With r2SCAN+rVV10, we obtain for tetragonal Ca₂Sr₂As₂O (001) (I4/mmm) (Sr termination above As) a filled surface-state position with respect to the VB maximum of 0.14 eV and a mean tensile surface stress (τ11 + τ22)/2 of 0.9 N/m.